Calculated properties

We ran PET-OMat-S (machine-learned potential) on Ba₂TiSnO₆ in Fm3̄m (under 1.5 GPa) and found that its V/N is 14 Å3/atom.

When CaZn₂N₂ in P3̄m1 is calculated with PBEsol, the V/N is 12 Å3/atom.

We ran PET-MAD-S 1.6 (machine-learned potential) on Ba₂SrPbTe₄ in P2/m and found that its V/N is 40 Å3/atom.

We ran PBEsol on Sr2HfZr2O8 in C2/m and found that its V/N is 15 Å3/atom.

When Sn₂HgO₂Cl₂ in C2/m is calculated with PBEsol, the V/N is 21 Å3/atom.

We ran PET-OMat-S (machine-learned potential) on Zr₅Si in R32 and found that its V/N is 21 Å3/atom.

We ran HSE06 on Ag₃Co₃Se₅S in Cm and found that its V/N is 20 Å3/atom.

When Zr₂PS₂ in C2/m is calculated with HSE06+D3(BJ), the V/N is 20 Å3/atom.

We ran HSEsol+SOC on Sc₆Sn₂SiTe₃ in C2/m (under 1.5 GPa) and found that its V/N is 24 Å3/atom.

We ran r2SCAN-L on Mg3CdO4 in Pmmm and found that its V/N is 10 Å3/atom.

When Hf₃ZrGeSi in C2 is calculated with PBEsol, the V/N is 19 Å3/atom.

When Zn₅S₂Se₃ in Imm2 is calculated with MACE-MPA-0 (machine-learned potential), the V/N is 22 Å3/atom.

When Cd₄SSe₃ in Pm is calculated with LDA, the V/N is 26 Å3/atom.

When Hg4MgS4Te in Imm2 is calculated with BEEF-vdW, the V/N is 29 Å3/atom.

When NaTlZnS₂ in C2/m is calculated with LDA, the V/N is 22 Å3/atom.

We ran r2SCAN+D3(BJ) on PSI in P3m1 and found that its V/N is 25 Å3/atom.